Simulation summary

With DFT-PBEsol, we obtain for MnTaN [P4/nmm, #129] a maximum local magnetic moment of 1.30 μB, a magnetization of 0.30 T, an absolute spin polarisation at the Fermi level of 53 % and a ferromagnetic stabilization energy relative to the lowest competing magnetic order of 9 meV per magnetic atom.
Calculations on GaSb3O6 [P-1, #2] with r2SCAN+rVV10 yield a heat of formation of -1.58 eV atom⁻¹.
With DFT (r2SCAN), we obtain for NiGa [P6/mmm] a net magnetization of 0.00 μ_B/atom.
With r2SCAN+rVV10, we obtain for ZrWMoO7 [C2/m, #12] a computed minimum direct band gap of 0.49 eV.
Calculations on NaSr6Ni3O12 [R32, #155] with r2SCAN+U yield an average volume per atom of 13.0 Å³/atom.
With r2SCANh, we obtain for Cs9In5Si7O26 [P1, #1] an average volume per atom of 17.4 Å³/atom.
Calculations on Sr2WO4S [P4/mbm, #127] with DFT (r2SCAN) yield an average volume per atom of 16.2 Å³/atom.
Calculations on the (001) facet of DyPtAu [Cmcm, #63] with DFT (r2SCAN) yield an E_surf of 1.27 J/m2.